| compound | functional | remark | WF_eff [eV] |
|---|---|---|---|
| La<sub>3</sub>V/ZrO<sub>2</sub> | r2SCAN | a learned potential made the glass; this method failed a lab check: effective work function on HfO₂ | 3.645 |
| largely disordered Ti<sub>3</sub>Be/HfO<sub>2</sub> | r2SCAN | a learned potential made the glass; this method failed its lab check | 3.727 |
| largely disordered Ti<sub>3</sub>Ba/HfO<sub>2</sub>, with 7 O/nm² at the interface | r2SCAN | a learned potential made the glass; this method failed its lab check | 3.283 |
| largely disordered BeIr on amorphous ZrO2 with 2 O/nm² between them | r2SCAN | a learned potential made the glass; this method failed its lab check | 4.252 |
| crystalline Cr<sub>3</sub>Au/Al<sub>2</sub>O<sub>3</sub> | r2SCAN | a learned potential made the glass; this method failed its lab check | 4.042 |
| largely disordered Y<sub>3</sub>Mo/HfSiO<sub>4</sub>, with 4.5 O/nm² at the interface | r2SCAN | a learned potential made the glass; this method failed its lab check | 3.785 |
| largely disordered Sr<sub>3</sub>Nb/HfO<sub>2</sub> | r2SCAN | a learned potential made the glass; this method failed its lab check | 3.412 |
| largely disordered Au<sub>3</sub>Cr/ZrO<sub>2</sub>, with 2 O/nm² at the interface | r2SCAN | a learned potential made the glass; this method failed its lab check | 4.874 |